First-principles data

crystal	symmetry	system	method	remark	result
adsorbate-free wurtzite ZnO(10-10)	-	reaction Zn* + 2 HCl(g) + 2 THF(g) → Zn vacancy holding 2 H + ZnCl2(THF)2(g) at a top Zn atom (originally bonded to 3 O), 1.34 nm² cell	rev-vdW-DF2//r2SCAN+rVV10	not checked against measurements	overall ΔE per removed atom -2.61 eV
Mo on Te's site beside a vacancy of Te across the layer in free-standing monolayer 2H-MoTe2	-	-	HSE06	the spin is unsure; may be a broken-symmetry spin state; such sites, shapes and spins missed their lab check	N_↑ − N_↓ (q = 0) 0.0 μB
diamond-cubic Ge	Fd-3m	O_{i}–V_{Ge} complex, at the measured lattice, charge -1, spin 1/2, about Cs symmetry, nucleus: Ge with 4 Ge at 2.45 to 2.48 Å, 6.5 Å from the atom with the most spin	r2SCAN on HSE06 geometries	probably depends on the cell's size; sensitive to the k-mesh; the isotropic part lacks core polarization	⁷³Ge Fermi contact hyperfine interaction -13.7 MHz; anisotropic ⁷³Ge hyperfine coupling constant b (A∥ = a + 2b) -0.62 MHz
adlayer of NH2 on Si-terminated IrSi(011) (axes b < a < c)	-	1.57 nm² cell	r2SCAN+rVV10//rev-vdW-DF2	not checked against measurements; the surface itself rearranges	adlayer formation energy per adsorbate at 7.6/nm², with gaseous NH3 and H2 as reference states -0.74 eV; adlayer formation energy per adsorbate at 10.2/nm², with gaseous NH3 and H2 as reference states -0.56 eV; adlayer formation energy per adsorbate at 12.7/nm², with gaseous NH3 and H2 as reference states -0.38 eV; adlayer formation energy per adsorbate at 13.3/nm², with gaseous NH3 and H2 as reference states -0.32 eV
glassy Y2O3	-	reaction Y-O + H2O → Y-OH + H-O of one molecule with one Y-O bond, at one 2.49 Å bond picked as typical, with the attacked Y bonded to 5 O, and the leaving O to 4 Y at angles of 102°, 114° and 115° to the bond	rev-vdW-DF2 on r2SCAN+rVV10 geometries	the same calculation in r2SCAN+rVV10 missed its lab check on reaction energies; a learned potential made the glass; other bonds change too; the search is unsure in glasses with a metal; the molecule falls apart with no barrier; the attacked bond doesn't fully break	energy of the product minus that of the free molecule plus the empty glass 0.73 eV
H loss from adsorbed AlH(CH3)2 to give Al(CH3)2* and H* on Al/Ni-terminated NiAl(110) with 12.8 atoms/nm² of predeposited Al	-	0.94 nm² cell	rev-vdW-DF2	the surface itself rearranges	Al–H distance in the transition state, breaking bond 2.89 angstrom; TS imaginary mode frequency with a frozen slab (absolute value) 29 1/cm; transition-state net Bader charge of the adsorbate -0.43 e; zero-point energy correction to the forward activation energy -0.05 eV
non-crystalline InGaZnO4	-	O atom (neighbours Zn at 1.91 Å (which has 4 O), In at 2.09 Å (5 O), In at 2.18 Å (6 O), In at 2.27 Å (6 O)), defect-free, quenched sample 4, 1 eV broadening, energy scale calibrated to ZnO's measured peak	LAK with a full core hole on r2SCAN geometries	such values missed their lab check; a learned potential made the glass	oxygen K-edge XAS onset (0.25 Mb cross-section threshold) 532.05 eV; centroid energy of the O K-edge absorption spectrum between 528 and 548 eV 538.41 eV; O K-edge XANES peak energy (peak 1 of 3) 534.0 eV; O K-edge absorption peak energy (2nd of 3 peaks) 537.2 eV; O K-edge XANES peak position (peak 3 of 3) 539.6 eV
clean InAs(110)	-	reaction Te (adatom) + As (top layer) → Te (top layer) + As (adatom) (an adatom's exchange into the top layer), 1.57 nm² cell	transition-state theory on RPBE//r2SCAN+rVV10	not checked against measurements; a lower path may exist	log10 of the rate coefficient for crossing the barrier, in s⁻¹, at 400 °C 4.4; log10 of the rate coefficient for crossing the barrier, in s⁻¹, at 550 °C 5.8; log10 of the rate coefficient for crossing the barrier, in s⁻¹, at 700 °C 6.9
(Zn, Ge)-codoped w-AlN with Zn on 4.17% and Ge on 4.17% of cation sites	-	stress-free, one quasi-random Al44Zn2Ge2N48 cell, single domain	r2SCAN+rVV10	not checked against measurements	piezoelectric constant e33 1.43 C/m2; piezoelectric constant e31 -0.58 C/m2; piezoelectric constant e15 -0.32 C/m2; e31,f -0.97 C/m2
amorphous SiO2 with 4.1 OH per 100 Å² of surface	-	reaction Mo(cht)(CO)3 → Mo(cht)(CO)2* + CO (Mo(cht)(CO)3 = tricarbonyl(cycloheptatriene)molybdenum) at a full inhibitor layer of trimethoxy(propyl)silane (bound by Si(nPr)(OMe)3 + H* → SiC5H13O2* + CH4O; 2.8 per nm²), less one molecule per cell,, 1.45 nm² cell	r2SCAN+rVV10	not checked against measurements; from a constrained structure, not a true saddle; one patch of a glass that a learned potential made; the slab has a lower form	transition-state energy relative to the separated reactants 0.53 eV; E_a from the adsorbed state 1.48 eV; shift of the transition-state energy by the inhibitor, inhibited less uninhibited surface, each at its best site -0.15 eV
elementary step AlCl3I* + * → AlCl3* + I* on θ-CuAl2(001) with Al termination	-	-	optB88-vdW//rev-vdW-DF2	the same calculation in rev-vdW-DF2 missed its lab check	activation energy from the adsorbed reactant 0.01 eV
gas-phase reaction CH3C(O)OH + Si(NH2)(OSiH3)3 → NH3 + Si(OSiH3)3(OC(O)(CH3))	-	second reactant: a molecular model of an amino group on oxide; surface modeled: silicon oxynitride	PW6B95-D3(BJ)//ωB97X-D3(BJ)	not checked against measurements	Δ‡H at 298 K (singlet PES, referenced to separated reactants) -15.1 kJ mol⁻¹
ion-pair production in the gas phase (e + COF2 → CF2⁺ + O⁻ + e)	-	-	r2SCAN-D4//ωB97X-D3(BJ)	not checked against measurements	thermodynamic threshold (T = 0 K) 16.51 eV
Bi-substituted 4H-SiC (P63mc, dopant concentration 7.6×10²⁰ cm⁻³, 1.56% of Si positions)	-	periodic array of neutral dopants, site beside 4 C (quasi-cubic), at the undoped r2SCAN lattice, site symmetry 3m, no spin-orbit coupling	HSE06 on r2SCAN geometries	not checked against measurements; another form is close in energy, and other methods may prefer it	dopant-induced VB edge shift (host-core reference) -0.008 eV; fraction of spectral weight preserved at the valence band edge 95 %; Bi character of the VBM 1.1 %; VBM spin splitting (minority − majority) 0.019 eV; ΔE_C on doping (host-core aligned) -0.024 eV; spectral weight P_Km(k) of the conduction band edge state 82 %
otherwise clean adatom-reconstructed Si(111)-2×2 surface	-	reaction H* + H* → H2(g) (recombinative desorption) at an adatom and the nearest rest atom (Si-H and Si-H), 1.54 nm² cell	transition-state theory on rev-vdW-DF2//r2SCAN+rVV10	r2SCAN+rVV10 missed its lab check on barriers	log10 of the rate coefficient for crossing the barrier, in s⁻¹, at 400 °C -1.6; log10 of the rate coefficient for crossing the barrier, in s⁻¹, at 600 °C 1.9; log10 of the rate coefficient for crossing the barrier, in s⁻¹, at 800 °C 4.1; log10 of the rate coefficient for crossing the barrier, in s⁻¹, at 1000 °C 5.6
dissociation of CHCHCHCHC* into CCHCHCHC* and H* on Si-terminated hexagonal MoSi2(10-11)	-	-	rev-vdW-DF2	this method missed its lab check	activation energy from the adsorbed reactant 1.86 eV
gas-phase ion-pair formation e⁻ + Si(OH)(OtBu) → Si(OtBu)⁺ + OH⁻ + e⁻	-	-	CCSD(T)//ωB97X-D3(BJ)	not checked against measurements	thermodynamic threshold (T = 0 K) 9.41 eV
gaseous IrF5	-	10 Pa in 100 Pa of N2	unimolecular rate theory on ωB97M-V//PBE0-D3(BJ)	this method missed its lab check on main-group rates	log10(k_max / s⁻¹) for total one-step unimolecular decomposition at 100 °C, with k_max an upper bound -7.9; log10(k_max / s⁻¹) for total one-step unimolecular decomposition at 200 °C, with k_max an upper bound -3.3; log10(k_max / s⁻¹) for total one-step unimolecular decomposition at 300 °C, with k_max an upper bound -0.5; log10(k_max / s⁻¹) for total one-step unimolecular decomposition at 400 °C, with k_max an upper bound 1.3; conservative (lower-bound) decomposition temperature, total one-step unimolecular rate of 0.01 s⁻¹ 240 °C
gas-phase dissociation SiH2(nPr) → SiH(nPr) + H	-	-	B2GP-PLYP-D3(BJ)//ωB97X-D3(BJ)	not checked against measurements	BDE at 0 K 2.86 eV
amorphous sp²-BN	-	one Ne atom, at one cell's bottleneck, in a ring of 9 B and 9 N atoms, centred 2.17 Å from the nearest atom of the undisturbed glass, closest contact Ne to N 2.36 Å	PBE0-D3(BJ) on r2SCAN+rVV10 geometries	not checked against measurements; the glass is a bond-switching model; counted from a lower form of the glass	overall diffusion barrier along the optimal minimum-energy path (MEP) through the glass, referenced to the lowest-energy site 0.62 eV
indium gallium oxide (amorphous, 3 In per 1 Ga)	-	O atom (neighbours In at 2.11 Å (which has 5 O), In at 2.16 Å (5 O), In at 2.25 Å (5 O), In at 2.37 Å (5 O); 2.83 Å from the defect) at an O vacancy holding one H (charge +1; as H on metal; the missing O was bonded to 4 In; nearest metals In at 2.1 Å, In at 2.2 Å, In at 2.3 Å, In at 3.0 Å and Ga at 3.3 Å)	r²SCAN	such values missed their lab check; a learned potential made the glass; the sign means little, as η is near 1	¹⁷O QCC (C_Q) 2.24 MHz; quadrupolar asymmetry parameter η_Q 0.91
β-Si3N4(0001) termination carrying 6.0 NH2 + 6.0 NH per nm²	-	Al atom (in C2H11AlHfN3; bonded to 2 N and 2 C) of the adsorbed product of the step Hf-N-H* + AlMe3 → Hf-N-AlMe2* + CH4 (earlier: HfCl4 binds at N-H and loses Cl as HCl, then NH3 replaces the grafted group's Cl with NH2, releasing HCl (three times)), coverage 0.67 per nm²	r2SCAN on r2SCAN+rVV10 geometries	the product may have lower forms	Q_Bader of Al (ground state) 2.34 e; final-state Bader charge of Al, including the core-hole charge 2.50 e; Bader electrons gained by the adsorbate upon core-hole creation (overestimates the charge transfer) 0.16
Y/Ta-substituted TiO2 with the α-PbO2 crystal structure (1 Ti-site Y and 1 Ti-site Ta per 16 f.u.)	-	lowest arrangement found, stress-free	HSE06 on r2SCAN+rVV10 geometries	the same calculation in r2SCAN+rVV10 missed its lab check; the rutile cell can't hold a distortion that may lower it; these methods wrongly put other TiO2 phases below rutile; the α-PbO2-type cell's phonons weren't tested	ΔE vs. rutile -32.9 meV per formula unit
Cu	Fm-3m	C_{i}, under 1 bar each of CH4 and H2, if no compound forms	RPBE on rescaled r2SCAN geometries	the same calculation in r2SCAN missed its lab check on heats of solution	log10 of the carbon solubility (atoms per host atom) at 100 °C -43.6; log10 of the carbon solubility (atoms per host atom) at 400 °C -21.9; log10 of the carbon solubility (atoms per host atom) at 800 °C -11.5